Simulation summary

| crystal | space group | functional | hole polaron mass [m_e] |
|---|---|---|---|
| orthorhombic distrontium germanide | - | DFT (r2SCAN) | 0.52 |
| BaSe4Y2 | Pnma, #62 | r²SCAN+rVV10 and r²SCAN | 1.1 |
| Sr3AlSb3 | Cmce | r²SCAN+rVV10 and r²SCAN | 0.67 |
| ordered MgGeAs1.5P0.5 | C2, #5 | DFT (r2SCAN) | 0.34 |
| YAl3N4 | Cm | DFT (r2SCAN) | 7.3 |
| Cu2ZnSnS4 (copper zinc tin sulphide) | P-42c, #112 | DFT (r2SCAN) | 0.72 |
| BaCa2OSb2Sr | I4mm, #107 | r²SCAN+rVV10 and r²SCAN | 0.36 |
| CuAu-ordered Ga0.5Al0.5N | - | DFT (r2SCAN) | 1.6 |
| chalcopyrite magnesium germanium diarsenide | - | DFT (r2SCAN) | 0.30 |
| In2Se2Te2Zn | C2, #5 | r²SCAN+rVV10 and r²SCAN | 0.33 |
| ordered BaTe0.8Se0.2 | Immm, #71 | r²SCAN+rVV10 and r²SCAN | 0.95 |
| AgCuIn2S4 | I-42m | DFT (r2SCAN) | 0.89 |
| YI3 | R-3 | r²SCAN+rVV10 and r²SCAN | 1.9 |
| In2Se3 (indium sesquiselenide) | Cc, #9 | r²SCAN+rVV10 and r²SCAN | 0.65 |
| AgCu3In4Te8 | P1, #1 | r²SCAN+rVV10 and r²SCAN | 0.51 |
| GaP3Sr3 | Cmce, #64 | r²SCAN+rVV10 and r²SCAN | 0.87 |
| Ba4S10Zr3 | I4/mmm, #139 | r²SCAN+rVV10 and r²SCAN | 2.2 |
| YMgInS4 | Imma | DFT (r2SCAN) | 1.7 |
| CdSbS2Cl | Pnma | DFT (r2SCAN) | 5.4 |
| chalcopyrite silver aluminum ditelluride | - | r²SCAN+rVV10 and r²SCAN | 0.46 |
| O2SSr2TeZn2 | P3m1, #156 | DFT (r2SCAN) | 1.2 |
| AsCdGeP | Cc, #9 | DFT (r2SCAN) | 0.18 |
| Ga2S2Se2Zn | P1, #1 | DFT (r2SCAN) | 0.82 |
| chalcopyrite BCuSe2 | I-42d, #122 | DFT (r2SCAN) | 0.54 |